Compound  Method  Remark  Result
Al(CH₃)F₂(ads) → AlF₂(ads) + CH₃(ads) on Mo(111)  rev-vdW-DF2  this method missed its lab check  activation energy from the adsorbed reactant 0.61 eV; saddle-point energy with respect to the gaseous reactant -2.41 eV
CH₂NH₂* → CH₂NH* + H* on Al/Ni-terminated NiAl(110)  optB88-vdW//rev-vdW-DF2  the same calculation in rev-vdW-DF2 missed its lab check  activation energy from the adsorbed reactant 1.06 eV
the reaction HCO* → CH* + O* on Ni(111)  RPBE//rev-vdW-DF2  -  activation energy from the adsorbed reactant 1.10 eV
reaction NiCp(NO)* → Ni(cyclo[CCHCHCHCH])(NO)* + H* on Si-terminated NiSi2(111)  optB88-vdW//rev-vdW-DF2  the same calculation in rev-vdW-DF2 missed its lab check; the barrier may be too low, as DFT didn't follow the whole path  activation energy from the adsorbed reactant 1.31 eV; saddle-point energy with respect to the gaseous reactant -0.40 eV
elementary step Rh(CH₂CHCH₂)(CO)₂* → Rh(CO)₂* + CH₂CHCH₂* on RhAl(110) with mixed Al/Rh termination  RPBE//rev-vdW-DF2  -  activation energy from the adsorbed reactant 0.77 eV; saddle-point energy with respect to the gaseous reactant -0.69 eV
CH₂CHC* → CHCHC* + H* on Co/Si-terminated CoSi(100)  rev-vdW-DF2  this method missed its lab check; the saddle is mainly another motion than the bond's breaking  activation energy from the adsorbed reactant 0.89 eV
Mo(HBr)(NH₂)Br₃* → Mo(NH₂)Br₃* + HBr* on the Mo/N-terminated β-Mo₂N(001) surface  rev-vdW-DF2  this method missed its lab check  activation energy from the adsorbed reactant 0.23 eV
BF₂* → BF* + F* on Rh(111)  optB88-vdW//rev-vdW-DF2  the same calculation in rev-vdW-DF2 missed its lab check  activation energy from the adsorbed reactant 0.95 eV